First-principles data

Compound; Symmetry; Case; Method; Result; lab value
OsIr3Al4; Im-3m; (211) surface; r²SCAN; surface energy γ 2.89 J/m^2; -
ScMoO2; C2/c, monoclinic; -; r2SCAN+U; ΔEf -2.59 eV/atom; -
calcium titanium oxide (CaTiO3); R3c, rhombohedral; -; r²SCAN; ΔEf -3.45 eV/atom; CaTiO3 (Pnma): formation enthalpy = -1660.6 kJ/mol (298 K)
sulvanite-type copper tantalum sulfide; P-43m, cubic; temperature: 300; Boltzmann equation in the hybrid HSE06; "Tr(κph)/3 at 300 K at the HSE06 level 4.9 W/m-K; lattice contribution to the thermal conductivity at 300 K, minimized over direction (Boltzmann equation, HSE06 hybrid functional) 4.95 W/m-K; κL,max/κL,min at 300 K (HSE06, BTE) 1.00; average phonon linewidth-to-frequency ratio at 300 K from the Boltzmann transport equation with HSE06 2.81 %; coherence fraction κC/κL at 300 K (HSE06, BTE) 1.99 %"; -
HoScHg; Pnma, orthorhombic; -; PBEsol, from the Fermi surface; mean free-carrier plasma frequency ωpl 1.43 eV; -
KHgAuSnTe4; C2, monoclinic; temperature: 300; Boltzmann equation in PET-MAD, on a structure that the potential relaxed and DFT didn't; "fractional contribution of the wave-like channel to κph at T = 300 K from the BTE using a machine-learning potential (MLP) 18.25 %; proportion of heat-carrying phonon scattering due to 4-phonon interactions at 300 K (Peierls-Boltzmann equation, machine-learning force field) 19.0 %; κ-weighted median phonon MFP (MLIP, BTE, 300 K) 13.3 nm; aa component of the lattice thermal conductivity tensor at 300 K (phonon Boltzmann equation, ML interatomic potential) 0.63 W/m-K; lattice thermal conductivity κb at 300 K from BTE calculations with an ML potential 0.28 W/m-K; κL along c at 300 K (MLIP-BTE) 0.24 W/m-K"; -
bismuth tantalate (BiTaO4); C2/c, monoclinic; -; MPB, on r2SCAN+rVV10 with the gap of HSE06; short-wavelength limit of anomalous group-velocity dispersion in a waveguide 620 nm; -
Na3AgCu4O8; P2/m, monoclinic; -; r2SCAN+U; "shear modulus 33 GPa; modulus of elasticity 88 GPa"; -